crystal & space group & system & functional & density of states within about 0.4 eV of the Fermi level [states/eV per atom] \\
\hline
MoCrCN & P-3m1, no. 164 & neutral vacancy on the Mo sublattice (next to 6 C), supercell size: 32 atoms & PBEsol & 0.324 \\